Computed values

We ran rev-vdW-DF2 on the cleavage of H2O* into OH* and H* on the (0001) face of ruthenium predosed with 1.9 chd per square nanometre (1.59 nm² cell, chd: 1,3-cyclohexadiene) and found that its O-H distance in the transition state (breaking bond) is 1.43 Å, its magnitude of the transition state's imaginary frequency (rigid slab) is 1147 cm-1, its net Bader charge on the adsorbate in the transition state is -0.41 e and its zero-point correction to the forward barrier is -0.20 eV.